Calculated properties

| compound | symmetry | theory | result |
|---|---|---|---|
| TaVB2 | Pmc21 | r²SCAN | density 10.33 g/cm³; energy above competing phases 35 meV/atom; cohesive energy 7.12 eV/atom; states at Fermi level 0.22 per eV per atom |
| Au$_{2}$CoFe$_{6}$ | I4/mmm | r²SCAN | formation energy -0.04 eV per atom |
| Al$_{4}$B$_{4}$BaO$_{14}$Pb | R-3 | r²SCAN | bulk modulus 103 GPa |
| Al$_{4}$F$_{24}$InK$_{4}$Na$_{4}$Tl$_{3}$ | P-43m | HSE06 | calculated band gap 5.47 eV |